At the r²SCAN+SOC level, the (11-20) facet of rhombohedral Mo2AlC (space group R3m) (4.5 Å thick) shows a workfunction of 3.9 eV.
According to DFT-PBEsol, the (110) surface of Y2Pd2Cu3 (space group C2/m) (7.7 Å film) has a workfunction of 3.3 eV.
At the DFT (LDA) level, the (010) surface of YNiAl3 (space group Pnma) (6.0 Å film) shows a workfunction of 4.1 eV.
According to DFT (LDA), the (001) facet of tetragonal TiGaAl (space group I41/amd) (12.0 Å thick) has a workfunction of 4.4 eV.
At the r²SCAN+SOC level, Si_Te[0] in a sheet of Si2Te (24-atom simulation cell) (remark: doubtful) shows a workfunction of 4.2 eV.
According to DFT (LDA), the (110) facet of orthorhombic PtSi2 (space group Pnnm) (12.3 Å thick) has a workfunction of 4.7 eV.
According to DFT-HSE06, the (100) facet of tetragonal Ta4Mo (space group I4/m) (14.6 Å thick) has a workfunction of 4.1 eV.
According to DFT-r2SCAN, the (11-20) facet of rhombohedral La2PtSe (space group R-3m) (12.4 Å thick) has a workfunction of 2.7 eV.
At the DFT-r2SCAN level, the (101) surface of CaRhBi2 (space group P4/nmm) (8.2 Å film) shows a workfunction of 4.0 eV.
At the HISS level, the (101) surface of Ca5PdAg4 (space group P4/mmm) (7.1 Å film) shows a workfunction of 3.3 eV.
At the BEEF-vdW level, the (100) facet of orthorhombic Ti2Cu3Al (space group Cmmm) (6.2 Å thick) shows a workfunction of 4.4 eV.
According to vdW-DF3-opt1, the (11-20) facet of rhombohedral SrMg2Pt (space group R3m) (6.9 Å thick) has a workfunction of 3.0 eV.
According to HSE03, the (100) facet of monoclinic Ta6Nb (space group C2/m) (15.4 Å thick) has a workfunction of 4.1 eV.
At the DFT-r2SCAN level, the (010) facet of orthorhombic uranium monosilicide (USi) (space group Pnma) (7.0 Å thick) (remark: doubtful) shows a workfunction of 4.0 eV.
At the DFT-PBEsol level, the (100) facet of tetragonal Lu2Au2In (space group P4/mbm) (7.7 Å thick) shows a workfunction of 3.8 eV.
At the HSEsol level, a (10-10)-oriented slab of Ti2Rh3Cu (around 7 Å thick, {211} surface in the parent cubic setting, substitutional Mn on the outermost Cu sites) shows a workfunction of 3.9 eV.